DFT results

## RbHgAuS$_{2}$ in P2/c
r2SCAN + SOC results
valence spin splitting: 0.00 meV
valence spin splitting coefficient α: 0.00 eV Å
conduction spin splitting: 0.00 meV
conduction spin splitting coefficient α: 0.00 eV Å